First-principles data

| Crystal | Symmetry | Functional | Result |
|---|---|---|---|
| C17H13NO4 | No. 4 | r2SCAN+rVV10 | electron mass (along a) 3.4 m_e; electron mass (along b) 11 m_e |
| Cl3 Cu3 P8 S6 | No. 62 | DFT (r2SCAN) | electron mass (along b) 2.9 m_e; electron mass (along a) 4.4 m_e; electron mass (along c) 11 m_e |
| thulium yttrium silver telluride (TmYAg2Te4) | No. 35 | r2SCAN+rVV10 | electron mass (along c) 0.39 m_e; electron mass (along b) 0.58 m_e; electron mass (along a) 1.8 m_e |
| strontium calcium cadmium bromide (SrCa2CdBr8) | No. 10 | r2SCAN+rVV10 | electron mass (along [101]) 0.75 m_e; electron mass (across that direction) 0.53 m_e |
| Li3Pu2TiS6 | C2/m | DFT (r2SCAN) | electron mass (along b) 0.55 m_e; electron mass (at 5° from the normal to the bc plane) 0.74 m_e; electron mass (at 5° from c) 1.9 m_e |
| CsGdTe4 | P4/nbm | r2SCAN+rVV10 | electron mass (in the ab plane) 0.54 m_e; electron mass (along c) 4.7 m_e |
| C4H5N3 | No. 36 | r2SCAN+rVV10 | electron mass (along a) 1.3 m_e; electron mass (along c) 3.3 m_e; electron mass (along b) 7.8 m_e |
| ZnH4C4O4 | No. 5 | DFT (r2SCAN) | electron mass (at 2° from a) 2.3 m_e; electron mass (at 2° from the normal to the ab plane) 4.2 m_e; electron mass (along b) 4.5 m_e |
| wurtzite LiI | - | r2SCAN+rVV10 | electron mass (in the ab plane) 0.36 m_e; electron mass (along c) 0.35 m_e |
| wurtzite-stannite Cu2ZnSiS4 | - | DFT (r2SCAN) | electron mass (along a) 0.21 m_e; electron mass (along c) 0.30 m_e; electron mass (along b) 0.36 m_e |
| Cr2VO5 | I41/amd | r2SCAN+U | electron mass (in the ab plane) 1.4 m_e; electron mass (along c) 1.9 m_e |
| Br1 I5 Nb1 Rb2 | No. 107 | r2SCAN+rVV10 | electron mass (in the ab plane) 1.4 m_e; electron mass (along c) 0.84 m_e |
| Br1 P1 Se2 Sr4 | No. 10 | r2SCAN+rVV10 | electron mass (along b) 0.30 m_e; electron mass (along [101]) 0.31 m_e; electron mass (along [10−1]) 1.4 m_e |
| francium gadolinium telluride (FrGdTe2) | No. 166 | r2SCAN+rVV10 | electron mass (in the ab plane) 0.49 m_e; electron mass (along c) 0.66 m_e |
| cesium rubidium uranium sulfide (Cs2RbUS4) | No. 10 | r2SCAN+rVV10 | electron mass (along b) 7.8 m_e |
| cesium rubidium indium phosphide (Cs2RbInP2) | No. 72 | r2SCAN+rVV10 | electron mass (along a) 0.19 m_e; electron mass (along c) 0.24 m_e; electron mass (along b) 0.26 m_e |
| lithium thallium tin bromide (LiTl2SnBr5) | No. 36 | r2SCAN+rVV10 | electron mass (along a) 0.28 m_e; electron mass (along c) 0.65 m_e; electron mass (along b) 0.94 m_e |
| Ac1 Mg1 N1 O1 | No. 29 | DFT (r2SCAN) | electron mass (along a) 0.57 m_e; electron mass (along c) 0.58 m_e |
| potassium copper ruthenium fluoride (K2Cu3RuF12) | No. 5 | DFT (r2SCAN) | electron mass (at 4° from a) 13 m_e; electron mass (along b) 22 m_e |
| C14H16N2O8Zn | No. 2 | r2SCAN+rVV10 | electron mass (at 31° from the normal to the bc plane) 1.3 m_e; electron mass (along [101]) 1.6 m_e |
| Mg1 O10 P2 Sb2 | No. 1 | DFT (r2SCAN) | electron mass (at 8° from c) 0.37 m_e; electron mass (at 14° from the normal to the ac plane) 0.81 m_e; electron mass (at 17° from a) 2.1 m_e |
| Mg1 Na1 O6 W1 Y1 | No. 4 | DFT (r2SCAN) | electron mass (along b) 2.3 m_e; electron mass (at 9° from the normal to the bc plane) 5.1 m_e; electron mass (at 9° from c) 8.1 m_e |
| C2H4O | No. 14 | r2SCAN+rVV10 | electron mass (at 10° from the normal to the bc plane) 0.62 m_e; electron mass (at 10° from c) 1.0 m_e; electron mass (along b) 1.1 m_e |
| C18H12CrF6 | P-1 | r2SCAN+rVV10 | electron mass (at 14° from a) 1.1 m_e; electron mass (at 17° from the normal to the ac plane) 1.6 m_e; electron mass (at 2° from the normal to the ab plane) 3.8 m_e |
| Rb2K2OI2 | I4/mmm | r2SCAN+rVV10 | electron mass (in the ab plane) 0.35 m_e; electron mass (along c) 0.38 m_e |
| C6H16F2N4O2 | No. 1 | r2SCAN+rVV10 | electron mass (at 14° from b) 8.6 m_e |
| palladium titanium fluoride (PdTiF6) | No. 148 | DFT (r2SCAN) | electron mass (in the ab plane) 13 m_e; electron mass (along c) 14 m_e |
| Cd1 Ge2 K2 O6 | No. 20 | DFT (r2SCAN) | electron mass (along c) 0.41 m_e; electron mass (along b) 0.43 m_e; electron mass (along a) 0.46 m_e |
| SrZnO2 | Pna21 | DFT (r2SCAN) | electron mass (along a) 0.33 m_e; electron mass (along b) 0.38 m_e; electron mass (along c) 0.39 m_e |
| C18H15Cl2N3O2 | No. 2 | r2SCAN+rVV10 | electron mass (at 15° from c) 5.6 m_e; electron mass (at 12° from a) 12 m_e; electron mass (at 16° from the normal to the ac plane) 22 m_e |
| C12H16Cl2CuN4O2 | No. 2 | r2SCAN+rVV10 | electron mass (along b) 21 m_e |
| potassium thallium palladium bromide (KTlPdBr4) | No. 47 | r2SCAN+rVV10 | electron mass (along b) 0.51 m_e; electron mass (along c) 0.58 m_e; electron mass (along a) 4.6 m_e |